DFT results

three-coordinate Al bonded to three Si atoms in place of a dangling-bond C near the boundary between SiO2 and the ±(0001) faces of 4H-SiC (in the 4H-SiC, 0.9 Å away from interface 2 with SiO2, C face (000-1)) was studied in DFT-r2SCAN (remark: one site in one model; shallow levels aren't counted; includes a wider rearrangement of the stack; its depth differs with its charge), where its stable charge state at the VBM of 4H-SiC equals 4 e and its equilibrium charge state at EF = EC in 4H-SiC equals -1 e.